Computed values

compound, symmetry, system, method, remark, result
gaseous MgF(OH)⁺, -, "doublet, cation of: fluoro(hydroxo)magnesium", ωB97X-D3(BJ), -, Hirshfeld charge on the Mg atom 1.09 e; Hirshfeld charge on the F atom -0.39 e; Hirshfeld charge on the hydroxo ligand 0.30 e; Hirshfeld spin population on the Mg atom 0.03; Hirshfeld spin population on the F atom 0.00; Hirshfeld spin population on the hydroxo ligand 0.97
H-covered Ge(100)-(2×1) at 1 ML (one H per dimer atom), -, "reaction Ge-H* + HfCl4 → Ge-HfCl3* + HCl (ligand exchange on a hydrogen-ended surface), 1.28 nm² surface cell", RPBE//r²SCAN+rVV10, not checked against measurements, "activation barrier (from the adsorbed state) 1.41 eV; transition-state energy (relative to the separated reactants) 1.92 eV; reverse barrier (from the adsorbed products) 0.24 eV; overall barrier (largest rise from any state to a later one, desorption included) 1.92 eV"
gaseous CF2=C=CF2, -, name: tetrafluoroallene, B2GP-PLYP-D3(BJ)//ωB97X-D3(BJ), not checked against measurements, anion vertical detachment energy 1.80 eV
Al2Ti, Cmmm, "(101) top surface, current in that plane and perpendicular to [10-1], single crystal with fully diffuse surfaces, with the a axis shorter than b", r²SCAN + a Boltzmann size-effect model, not checked against measurements; its bulk resistivity comes from a calculation that missed its lab check, thin-film resistivity at 295 K (5 nm thick) 42.2 μΩ cm; thin-film resistivity at 295 K (10 nm thick) 29.6 μΩ cm; thin-film resistivity at 295 K (20 nm thick) 22.9 μΩ cm